| compound | space group | system | method | result |
|---|---|---|---|---|
| Ge2SSe | - | sheet | LDA | electron affinity χ 3.55 eV |
| HfTi4Se10 | #164 | under uniaxial strain of -0.75% in the [1-100] direction | PBE+D3(BJ) | volume per atom 21.1 A^3/atom |